DFT results

Crystal & Case & Theory & Remark & Result \\
\hline
the reaction H2O2* → 2 OH* on Ir(111) precovered with 9.7 O per nm² & 1.03 nm² cell & rev-vdW-DF2 & this method missed its lab check on clean surfaces' barriers; the layer rearranges into a higher form than its reference, and a lower one may exist; a structure isn't fully relaxed; the search may have missed a lower arrangement of the layer & forward barrier E$_a$,fwd, referenced to the adsorbed reactant 0.21 eV; E$_a$,rev (from separately adsorbed products) 1.88 eV \\
the reaction RhH(CO)4* → Rh(CO)4* + H* on Rh(111) precovered with 9.9 H per nm² & 1.01 nm² cell & optB88-vdW//rev-vdW-DF2 & the same calculation in rev-vdW-DF2 missed its lab check on clean surfaces' barriers; an adsorbed state may be short-lived; it may split as it lands & forward barrier E$_a$,fwd, referenced to the adsorbed reactant 0.02 eV \\